Crystal, Symmetry, Theory, Result
Bi3KO4F2, Cm, DFT-r2SCAN, ρ 7.26 g/cm^3; energy above the convex hull of competing phases 63 meV/atom; cohesive energy 3.83 eV atom⁻¹
CsLu2F7, Cmmm, DFT-r2SCAN, mean atomic volume 17.0 Å³/atom